Within r2SCAN meta-GGA, Y2CoRhB4 (yttrium cobalt rhodium boride) (Pmc21, #26) is found to have a ρ_calc of 6.63 g/cm³, a cohesive energy of the solid of 6.02 eV/atom and an electronic DOS g(EF) of 0.133 per eV per atom. Within r²SCAN+rVV10, averaged at 300 K, CsSnCl3 (cesium tin chloride) (R3c, #161) is found to have an average hole effective mass of 0.84 m_0. Within r²SCAN+rVV10, ThOs(CN)6 (P312, #149) is found to have an E_f of -0.18 eV/atom. Within r2SCAN meta-GGA, Zr2PbC MAX phase is found to have an E_f of -0.80 eV/atom. BN (R3m, #160) was studied in HSE06 hybrid DFT, where its static dielectric constant equals 4.2. When BN (phase not stated) is measured, the static permittivity is 4.2 (ceramic, 298 K, at 1 MHz). PbCd5Ti7O20 (lead cadmium titanium oxide) (P1, #1) was studied in r2SCAN meta-GGA, where its E_f equals -2.54 eV/atom. Within r²SCAN+rVV10, ErSeI (Pmmn, #59) is found to have a volume of 34.1 Å³ per atom. Ca2Pt2Si (calcium platinum silicide) (Fdd2, #43) was studied in r²SCAN, for the best-conducting or the mean polarisation, where its lowest plasmon energy for the electric field along the most conductive direction or averaged over directions equals 12.95 eV. KSr3SnSb (potassium strontium tin antimonide) (Pmc21, #26) was studied in r²SCAN+rVV10, where its magnetization M equals 0.00 μB per atom. Within r2SCAN meta-GGA, Na2NiRuAs2 (sodium nickel ruthenium arsenide) (P21/m, #11) is found to have an E_f of -0.45 eV/atom. Within r2SCAN meta-GGA, TiRhH (titanium rhodium hydride) (P4/mmm, #123) is found to have a ρ_calc of 7.99 g/cm³, an energy relative to competing phases of 85 meV per atom, a cohesive energy of the solid of 4.74 eV/atom and an electronic DOS g(EF) of 0.39 per eV per atom. Within r2SCAN meta-GGA, KNi2S3 (potassium nickel sulfide) (P-3m1, #164) is found to have an ion-clamped dielectric constant of 10.61, a lowest optical phonon frequency at Γ of 58 cm-1 and a highest Γ-point phonon frequency including LO–TO splitting of 387 cm-1. Within r2SCAN meta-GGA, rhombohedral KIO3 is found to have a largest squared coupling factor of the longitudinal thickness mode of 52.9 %, a maximum longitudinal piezoelectric strain coefficient of 63.4 pC/N, a largest e33 over all crystal orientations of 1.51 C/m2, a piezoelectric voltage coefficient g33 along the direction of its maximum of 419.0 mV m/N, a piezoelectric d coefficient for hydrostatic loading of 47.8 pC/N and a maximum shear piezoelectric coefficient of 59.7 pC/N. Within r2SCAN meta-GGA, TcMn2B4 (technetium manganese boride) (Immm, #71) is found to have a ρ_calc of 7.03 g/cm³, a cohesive energy of the solid of 5.69 eV/atom and an electronic DOS g(EF) of 0.443 per eV per atom. Within r2SCAN meta-GGA, O3-NaScO2 (temperature: 300) is found to have a LTC in the direction of easiest heat flow at 300 K from the phonon Boltzmann equation at the r2SCAN level of 15.41 W/(m·K), a mean κ_lat at 300 K with no phonon–isotope scattering (r2SCAN phonon BTE) of 12.58 W/(m·K), a four-phonon contribution to the total scattering rate of heat-carrying phonons at 300 K (BTE, r2SCAN) of 9 % and a phonon mean free path at 50% cumulative lattice thermal conductivity at 300 K (BTE, r2SCAN) of 15.7 nm. CuPN2 (I-42d, #122) was studied in HSE06 hybrid DFT, where its calculated energy gap equals 3.29 eV.